DFT results

Within transition-state theory on HSE06-D3(BJ)//r²SCAN+rVV10, the reaction Ru(tmm)(CO)3 → Ru(tmm)(CO)2* + CO (Ru(tmm)(CO)3 = tricarbonyl(trimethylenemethane)ruthenium) at a full inhibitor layer of 2,2,6,6-tetramethyl-3,5-heptanedione (enol) (bound by Hthd + OH* → C11H19O2* + H2O; 1.4 per nm²) on amorphous SiO2 with 4.1 OH per nm² (1.45 nm² cell, gas at 10 Pa) (remark: not checked against measurements; an unconfirmed saddle; one patch of a glass that a learned potential made; the reference layer relaxed to a lower form; the separated products may be too high; the slab has a lower form; with estimated vibrations) is found to have a log10 of the net rate per site in s⁻¹, ignoring competing reactions (150 °C) of -22.9, a log10 of the net rate per site in s⁻¹, ignoring competing reactions (250 °C) of -18.9 and a log10 of the net rate per site in s⁻¹, ignoring competing reactions (350 °C) of -16.1. The reaction O-H* + SiMe3(NMe2) → O-SiMe3* + HNMe2 (SiMe3(NMe2) = (dimethylamino)trimethylsilane) on hydroxylated monoclinic ZrO2(-111), with 4.5 bridging OH per nm² (1.33 nm² cell, gas at 10 Pa) was studied in transition-state theory on rev-vdW-DF2//r²SCAN+rVV10 (remark: this method missed its lab check on sticking probabilities; includes a rearrangement of the surface), where its log10 of the net rate per site in s⁻¹, ignoring competing reactions (150 °C) equals -2.7, its log10 of the net rate per site in s⁻¹, ignoring competing reactions (250 °C) equals -2.7, its log10 of the net rate per site in s⁻¹, ignoring competing reactions (350 °C) equals -2.7 and its log10 of the net rate per site in s⁻¹, ignoring competing reactions (450 °C) equals -2.7. The reaction O-H* + PH3 → O-PH2* + H2 on non-crystalline HfO2 with 6.7 surface OH groups per square nanometer (1.19 nm² supercell, gas pressure 10 Pa) was studied in transition-state theory on HSE06-D3(BJ)//r²SCAN+rVV10 (remark: r2SCAN+rVV10 missed its lab check on sticking probabilities; a lower path may exist; one patch of a glass that a learned potential made; with estimated vibrations), where its log10 of the net rate per site in s⁻¹, ignoring competing reactions (150 °C) equals -20.4, its log10 of the net rate per site in s⁻¹, ignoring competing reactions (250 °C) equals -16.3, its log10 of the net rate per site in s⁻¹, ignoring competing reactions (350 °C) equals -13.5 and its log10 of the net rate per site in s⁻¹, ignoring competing reactions (450 °C) equals -11.5. Within transition-state theory on optB88-vdW//r²SCAN+rVV10, the reaction Hf(OtBu)4 → C16H35HfO4* + H* (by C-H scission; Hf(OtBu)4 = tetrakis(tert-butoxo)hafnium) at a full inhibitor layer of (dimethylamino)trimethylsilane (bound by SiMe3(NMe2) → SiC5H14N* + ½ H2; 1.9 per nm²), less one molecule per cell, on clean Ru(0001) (1.57 nm² supercell, gas pressure 10 Pa) (remark: not checked against measurements; an unconfirmed saddle; assumes that the H is carried off; the inhibitors move aside, over an unknown barrier; with estimated vibrations) is found to have a log10 of the net rate per site in s⁻¹, ignoring competing reactions (150 °C) of 4.0, a log10 of the net rate per site in s⁻¹, ignoring competing reactions (250 °C) of 3.3 and a log10 of the net rate per site in s⁻¹, ignoring competing reactions (350 °C) of 1.9.